DFT results

compound, space group, case, method, remark, result
ZrNi2In5, No. 12, "Fe incorporated on the Ni sublattice, 1 out of 8", hybrid DFT (HSE06), doubtful, ΔE_sub 1.1 eV
YbPt3, No. 221, -, r2SCAN+rVV10, -, density of states within about 0.2 eV of the Fermi energy 0.917 states/eV per atom; average vF 4.236 10⁵ m/s
BaSrMgS2I2, No. 107, -, MACE-MPA-0 (machine-learned potential), -, "Voigt–Reuss–Hill shear modulus 17.09 GPa; aggregate Young's modulus Y (VRH) 43.77 GPa; ω_max(Γ) of the simulation cell 343.3 cm⁻¹; formation energy referenced to the I4/mmm phases of Ba2MgS2I2 and Sr2MgS2I2 5.006 meV per atom; Poisson's ratio (Voigt–Reuss–Hill average) 0.281; speed of sound (longitudinal, polycrystalline) 3.613 km/s"
HfZr3Sb2As2, P3m1, "neutral O interstitial, 32-atom cell, from the pure elements", MACE-MPA-0 (machine-learned potential), -, formation energy -2.2 eV
Hf2Pd9Bi, No. 123, "neutral Pd-site vacancy (site 4 of 4), 24-atom host supercell, chemical potentials taken from the elemental phases", vdW-DF2, doubtful: it includes the strain energy of another functional's geometry, formation energy 0.4 eV
Mg12PtIn3, No. 123, "Sn incorporated on the In sublattice (site 2 of 2), 1 out of 6", hybrid DFT (HSE06), -, density of states within about 0.4 eV of the Fermi energy 0.356 states/eV per atom
Hf2Ni2Sn, No. 136, "(100) surface, 14.0 Å thick film", r2SCAN+rVV10, doubtful: it includes the strain energy of another functional's geometry, E_surf 2.3 J m⁻²
VNi, -, "(110)-oriented film, ~9 Å thick ({100} of the parent cubic lattice), outermost Ni replaced by Co", DFT (r2SCAN), -, density of states within about 0.2 eV of the Fermi energy 1.211 states/eV per atom
TaSn3S7Se, No. 156, "Sb incorporated on the Ta sublattice, 1 out of 4", TM, -, density of states within about 0.4 eV of the Fermi energy 0.150 states/eV per atom
wurtzite MgSe, P63mc, "Na substituting for Mg, 1 in 18", DFT (PBEsol), "doubtful: the moment doesn't fit the electron count, so bands are partly filled on this k-mesh", total magnetic moment per cell 0.751 Bohr magnetons; largest local magnetic moment (spin contribution) 0.112 Bohr magnetons
Pb4SnSSe4, No. 12, -, MACE-MPA-0 (machine-learned potential), -, lowest zone-center optical phonon frequency (negative if imaginary) 32.23 cm⁻¹
Ti2PtSi2, No. 127, -, rev-vdW-DF2, -, density of states within about 0.4 eV of the Fermi energy 0.621 states/eV per atom